{"compound": "FeInO2F2", "space_group": "I41md", "method": "r2SCAN meta-GGA", "magnetic moment [Bohr magnetons per atom]": 0.0}
{"compound": "monoclinic CsAgCuF6", "space_group": "C2/c", "method": "r2SCAN+rVV10", "magnetic moment [Bohr magnetons per atom]": 0.0}
{"compound": "breithauptite (NiSb)", "space_group": "P63/mmc", "method": "r2SCAN+rVV10", "magnetic moment [Bohr magnetons per atom]": 0.0}
{"compound": "monoclinic ZrTa2O6", "space_group": "P21/c", "method": "HSE06 hybrid DFT", "magnetic moment [Bohr magnetons per atom]": 0.0}